Simulation summary

## Rh1 Ru9 (space group P-6m2, No. 187), Pd-for-Ru substitution (Pd(Ru)) (site 4 of 5), x_Pd = 2.78%
r2SCAN meta-GGA results
density of states N(E) averaged over approximately EF ± 0.4 eV: 0.880 states/eV per atom

## Cl1 Ge2 P1 Zr2 (space group P4mm, No. 99)
RPBE results
density of states N(E) averaged over approximately EF ± 0.4 eV: 0.227 states/eV per atom

## Al2 C2 Ta1 Zr3 (space group P3m1, No. 156)
revTPSS results
density of states N(E) averaged over approximately EF ± 0.4 eV: 0.368 states/eV per atom

## Hf1 Si1 V2 (space group Fm-3m, No. 225), neutral vacancy on the Si sublattice (v(Si)), supercell of 32 atoms
GGA-PBEsol results
remark: doubtful: the average over energy may be far from the value at the Fermi level itself, and can even change the other way
density of states N(E) averaged over approximately EF ± 0.4 eV: 1.164 states/eV per atom

## Au2 C1 Na4 Se1 (space group Amm2, No. 38)
DFT-LDA results
remark: doubtful
density of states N(E) averaged over approximately EF ± 0.4 eV: 0.067 states/eV per atom

## Mg6 O4 S1 Se1 (space group P-3m1, No. 164), Bi-for-S substitution (Bi(S)), site fraction 1/4
GGA-PBEsol results
density of states N(E) averaged over approximately EF ± 0.4 eV: 0.087 states/eV per atom

## ZrCuSiAs (space group P4/nmm), Ge substituting for Si, under +2% of biaxial strain in the (001) plane (on the ordered crystal's own axes), 25% Ge
DFT-LDA results
density of states N(E) averaged over approximately EF ± 0.4 eV: 0.216 states/eV per atom

## WN (space group P63mc)
GGA-PBE results
density of states N(E) averaged over approximately EF ± 0.4 eV: 0.654 states/eV per atom

## F1 K1 Nb4 O5 (space group P4/mmm, No. 123), B-for-O substitution (B(O)) (4-fold site), x_B = 10%
vdW-DF results
density of states N(E) averaged over approximately EF ± 0.4 eV: 0.380 states/eV per atom

## Si4 Ta1 Ti3 (space group Pmmm, No. 47), Zr-for-Ta substitution (Zr(Ta)), site fraction 1/4
GGA-PBE results
density of states N(E) averaged over approximately EF ± 0.4 eV: 0.610 states/eV per atom

## lithium aluminide (space group R-3m, No. 166), Mg-for-Li substitution (Mg(Li)), +2% equibiaxial strain parallel to (111), Mg doping level 6.25%
GGA-PBE results
density of states N(E) averaged over approximately EF ± 0.4 eV: 0.210 states/eV per atom

## C3 In1 Nb4 (space group P6_3/mmc, No. 194), Zr-for-Nb substitution (Zr(Nb)) (6-fold site), x_Zr = 12.5%
WC results
density of states N(E) averaged over approximately EF ± 0.4 eV: 0.263 states/eV per atom